CaCu5-type YCu5 [P6/mmm, #191] was studied in RPBE + Boltzmann transport (remark: the same calculation in r2SCAN missed its lab check), where its phonon-limited resistivity at 295 K (along a) equals 13.7 μΩ cm, its phonon-limited resistivity at 295 K (along c) equals 6.01 μΩ cm and its phonon-limited resistivity at 295 K (averaged over directions) equals 9.61 μΩ cm.
interstitial O in amorphous In-Ga-Zn-O with an In:Ga:Zn atomic ratio of 2:1:1 (at a site where it rests at charge 0 as a peroxide ion, with O bonded to Zn at 2.06 Å, In at 2.18 Å, In at 2.40 Å, and O bonded to In at 2.16 Å, In at 2.19 Å, Zn at 2.28 Å) was studied in HISS (remark: a learned potential made the glass; not checked against measurements, and a related check on crystals missed; one site in one model), where its transition level below conduction band (0/-2) equals 1.21 eV and its transition level above valence band (0/-2) equals 1.84 eV.
the gas-phase reaction Ni(CO)3(NH3) → Ni(CO)2(NH3) + CO was studied in a collision-limit estimate on ωB97M(2)//PBE0-D3(BJ) (remark: not checked against measurements), where its log10 of an upper bound on the high-pressure rate constant in s⁻¹ (200 °C) equals 3.3, its log10 of an upper bound on the high-pressure rate constant in s⁻¹ (300 °C) equals 5.9 and its log10 of an upper bound on the high-pressure rate constant in s⁻¹ (400 °C) equals 7.8.
Within r2SCAN on r2SCAN+rVV10 geometries, a surface Mo atom (bonded to 2 O, H and 10 Mo; 1.1 Å below the adsorbate-free surface's top heavy atom; one of 2 alike) beside the adsorbed product of the step H2 → H* + H* (H2 dissociates at a bond to H) on Mo(110), with half a layer of O in threefold hollows (2×1) (coverage 0.89 per nm²) (remark: the product may have lower forms) is found to have a Bader charge of Mo (ground state) of 0.73 e and a Bader charge of Mo (with the core hole, counting its charge) of 0.27 e.
Within transition-state theory on HSE06-D3(BJ)//r2SCAN+rVV10, the reaction NH3(g) → NH2* + H* (dissociative adsorption) at two bonded surface atoms (bare Si and bare Si) on otherwise H-saturated Si(110) (1.25 nm² cell) (remark: r2SCAN+rVV10 missed its lab check on barriers) is found to have a log10 of the rate of crossing the barrier in s⁻¹ (from the gas at 1 Torr, per free site, 600 °C) of 4.7, a log10 of the rate of crossing the barrier in s⁻¹ (from the gas at 1 Torr, per free site, 800 °C) of 4.2, a log10 of the rate of crossing the barrier in s⁻¹ (from the gas at 1 Torr, per free site, 1000 °C) of 4.0, a log10 of the rate constant of crossing the barrier in s⁻¹ (from the adsorbed state, 400 °C) of 5.5, a log10 of the rate constant of crossing the barrier in s⁻¹ (from the adsorbed state, 600 °C) of 7.2 and a log10 of the rate constant of crossing the barrier in s⁻¹ (from the adsorbed state, 800 °C) of 8.3.
Within DFT (r2SCAN), aluminium nitride [P63mc, #186] (wurtzite structure, under a constant hydrostatic tension of 2 GPa, in tension along [2-1-10], other stresses relaxed, stress and strain counted from the hydrostatic state) is found to have a transverse strain (perpendicular to the load and to [0001], at 15% tensile strain) of -5.0 %, a transverse strain (perpendicular to the load and to [0001], at 17.5% tensile strain) of -6.0 %, a transverse strain (perpendicular to the load and to [0001], at 18.2% tensile strain) of -6.3 % and a transverse strain (perpendicular to the load and to [0001], at 18.8% tensile strain) of -6.4 %.
Within scalar-relativistic MP2, an isolated pair of neutral Zn and Sr atoms (lowest electronic state found, head-on collision, by centre-of-mass energy) (remark: not checked against measurements; less sure, as one determinant describes the pair poorly) is found to have a distance of closest approach (at 10 eV) of 1.731 Å and a distance of closest approach (at 30 eV) of 1.371 Å.
a 5-atom Ru cluster on TiN(111), with a full layer of O in the places of the next N, and H on one O in three (lowest form found, unreacted with the surface) was studied in DFT (PBEsol) (remark: the same calculation in r2SCAN+rVV10 missed its lab check; rests on an intact structure that is metastable against reacting with the surface; an idealized termination), where its binding energy per atom against isolated adatoms (positive if bound) equals 1.80 eV, its energy to detach one atom as an isolated adatom equals 3.22 eV, its energy per atom relative to the bulk metal equals 3.18 eV, its binding energy per atom against free atoms (positive if bound) equals 4.59 eV and its energy to split into adsorbed clusters of 3 and 2 atoms equals 5.07 eV.
a water interstitial (H2O or 2 OH) in amorphous In-Ga-Zn oxide of atomic ratio In:Ga:Zn = 5:1:6 (at a site beside a void where it rests at charge 0 as two hydroxyls, with O bonded to Zn at 2.01 Å, Zn at 2.18 Å, In at 2.21 Å, and O bonded to Ga at 2.04 Å, In at 2.35 Å, Zn at 2.38 Å, Fermi level at the conduction band minimum, against water vapour) was studied in HSE06 (relaxed in HSE06) (remark: a learned potential made the glass; not checked against measurements, and a related check on crystals missed; without dispersion; one site in one model; includes a lasting rearrangement of the glass), where its formation energy (charge 0) equals -0.71 eV.
Within scalar-relativistic Hartree-Fock, an isolated pair of neutral Mg and Ga atoms (lowest electronic state found, relative to the separate atoms) (remark: not checked against measurements) is found to have an interaction energy (0.2 Å apart) of 7115.0 eV, an interaction energy (0.25 Å apart) of 4522.4 eV, an interaction energy (0.3 Å apart) of 2959.0 eV, an interaction energy (0.35 Å apart) of 2008.4 eV, an interaction energy (0.4 Å apart) of 1404.4 eV and an interaction energy (0.45 Å apart) of 1008.4 eV.
gaseous WH5 (name: tungsten pentahydride) was studied in ωB97M-V//ωB97X-D3(BJ), where its W 5d share of the orbital emptied by vertical ionization equals 97 % and its root-mean-square radius of the orbital emptied by vertical ionization equals 1.2 Å.
Within LDA on r2SCAN+rVV10 geometries, a t-ZrO2 (110) slab in vacuum (P42/nmc, 6 cation layers) (indexed on a 3.6 × 3.6 × 5.2 Å cell, with 1 × (O replaced by 2 Cl) on each face per 26 Å² cell) (remark: not checked against measurements) is found to have an energy of the crystal that it was cut from relative to the bulk monoclinic (P21/c) phase of 54.7 meV per cation.
Within r2SCAN-D4//ωB97X-D3(BJ), the gas-phase dissociative electron attachment e⁻ + SiCl3I → SiCl2I⁻ + Cl (remark: not checked against measurements) is found to have a thermochemical threshold energy at 0 K of 1.55 eV.
An O atom (neighbours Ga at 1.86 Å (which has 4 O), Ga at 1.91 Å (3 O), Zn at 1.92 Å (4 O); 3.08 Å from the defect) at an O vacancy holding one H (charge 0; as H on metal; the missing O was bonded to 1 Ga and 3 Zn; nearest metals Ga at 1.8 Å, Zn at 1.9 Å, Zn at 2.4 Å, Zn at 2.7 Å and Ga at 2.9 Å) in a-In–Ga–Zn–O with cation ratio In:Ga:Zn = 1:3:6 was studied in LAK on r2SCAN geometries (remark: not checked against measurements; a learned potential made the glass; it may ionize in a larger cell; this form is never the stable one in HSE06), where its isotropic ¹⁷O hyperfine coupling equals -120 MHz, its principal ¹⁷O hyperfine value (smallest in size) equals -107 MHz, its principal ¹⁷O hyperfine value (middle in size) equals -107 MHz and its principal ¹⁷O hyperfine value (largest in size) equals -145 MHz.
the gas-phase dissociation ZrH3(SH) → ZrH2(SH) + H was studied in r2SCAN-D4//ωB97X-D3(BJ) (remark: not checked against measurements), where its bond dissociation energy at 0 K equals 2.95 eV.
Within r2SCAN+rVV10, the reaction Zr(NMe2)4 → Zr(NMe2)3* + NMe2* (Zr(NMe2)4 = tetrakis(dimethylamido)zirconium) at a full inhibitor layer of acetic acid (bound by AcOH → C2H3O2* + ½ H2; 7.4 per nm²), less one molecule per cell, on bare W(110) slab (1.48 nm² cell) (remark: not checked against measurements; the inhibitors move aside, over an unknown barrier) is found to have a reaction energy (from the separated reactants to the adsorbed products) of 0.97 eV.
Within DD-PBE0 on HSE06 geometries, Sb on Si's site in β-Si3N4 [P63/m] (charge 0, spin 1/2, about Cs symmetry, nucleus: Sb with 4 N at 1.99 to 2.03 Å, part of the defect and with the most spin) (remark: this charge is never the stable one) is found to have a quadrupole coupling eQVzz/h of ¹²¹Sb of -116 MHz and a net spin on the atom (in its Voronoi cell) of 0.322 electrons.
Within r2SCAN ΔSCF on r2SCAN+rVV10 geometries, a C atom (in C2H6N; bonded to 3 H and N; 0.2 Å above the adsorbate-free surface's top heavy atom; one of 2 alike) of reacted Sn(NMe2)4 (split into C7H21N3Sn (with CH3 from the slab, with no bond to the surface) and C2H6N (on Si)) on α-cristobalite SiO2(101) surface with 4.9 Si-CH3 groups per nm² (coverage 0.61 per nm²) (remark: not checked against measurements; other products may be lower) is found to have a core-level C 1s binding-energy shift (relative to C bonded to 3 H and N in gaseous Sn(NMe2)4) of -0.92 eV, an initial-state part of the C 1s shift (relative to C bonded to 3 H and N in gaseous Sn(NMe2)4) of -0.09 eV and a final-state (screening) part of the C 1s shift (relative to C bonded to 3 H and N in gaseous Sn(NMe2)4) of -0.83 eV.
Within PBEsol ΔSCF on r2SCAN+rVV10 geometries, a Cl atom (bonded to W; one of 4 alike) of gaseous tetrachlorooxotungsten (WOCl4) (isolated molecule) (remark: its lab check passed, but lacked some of these elements) is found to have a core-level Cl 2p3/2 binding energy (from the vacuum level, calibrated to one measured line) of 206.02 eV and a core-level Cl 2p3/2 binding-energy shift (relative to Cl bonded to H in gaseous HCl) of -1.37 eV.
Within LAK on r2SCAN geometries, a Zn atom (bonded to 4 O; to 3 O without the defect; 2.18 Å from the defect) at an O vacancy (charge +2; the missing O was bonded to 1 Ga and 2 Zn; nearest metals Zn at 2.2 Å, Ga at 2.3 Å, Zn at 2.5 Å, Zn at 3.1 Å and Ga at 3.7 Å) in low-density a-InGaZnO4 model with ρ = 5.53 g·cm⁻³ (remark: such values missed their lab check; a learned potential made the glass) is found to have a quadrupole coupling C_Q of ⁶⁷Zn of -28.5 MHz.
a free pair of neutral nitrogen and magnesium atoms (lowest electronic state found) was studied in scalar-relativistic r2SCAN, where its highest occupied orbital energy (1.3 Å apart) equals -4.97 eV, its highest occupied orbital energy (1.4 Å apart) equals -4.98 eV, its highest occupied orbital energy (1.5 Å apart) equals -5.13 eV, its highest occupied orbital energy (1.6 Å apart) equals -4.89 eV, its highest occupied orbital energy (1.8 Å apart) equals -4.48 eV and its highest occupied orbital energy (2 Å apart) equals -4.68 eV.
The reaction Zr(acac)2* + F* + Sn(acac)2(g) → Zr(acac)3* + SnF(acac)(g) at a top Zr atom (originally bonded to already come out onto the surface, 6.4 Å from its site, and has 6 F) on fluorinated monoclinic ZrO2(-111) surface at a F coverage of 18.0 nm⁻² (in a rebuilt form of the surface, 1.33 nm² cell) was studied in rev-vdW-DF2//r2SCAN+rVV10 (remark: not checked against measurements; crowded by its periodic images; includes a rearrangement of the surface; the surface has many rebuilt forms, and lower ones may exist; the surface is metastable, as it has a lower form), where its reaction energy of the ligand's uptake equals -0.03 eV.
Within HSE06 (relaxed in HSE06), substitutional hydrogen on an oxygen site, H_O, in amorphous indium gallium zinc oxide (In:Ga:Zn = 1:1:4) (Fermi level at the conduction band minimum, against ½O2 and ½H2) (remark: a learned potential made the glass; not checked against measurements; some of its traps are shallow in r2SCAN, and may ionise in a larger cell) is found to have a standard deviation over sites of the formation energy (charge -1) of 0.46 eV.
Within transition-state theory on optB88-vdW//r2SCAN+rVV10, the reaction aniline → NHPh* + H* (by N-H scission, opening one of the surface's Si-Ge bonds) on dimerized (100) face of Si0.5Ge0.5 (2×1 reconstruction, every dimer atom singly H-terminated) (1.22 nm² cell, gas at 10 Pa) (remark: r2SCAN+rVV10 missed its lab check on sticking probabilities; one random arrangement of the alloy; the product can fall back, so it assumes a further step that takes 1 s) is found to have a log10 of the net rate per site in s⁻¹, ignoring competing reactions (150 °C) of -6.4, a log10 of the net rate per site in s⁻¹, ignoring competing reactions (250 °C) of -7.6, a log10 of the net rate per site in s⁻¹, ignoring competing reactions (350 °C) of -8.5 and a log10 of the net rate per site in s⁻¹, ignoring competing reactions (450 °C) of -9.1.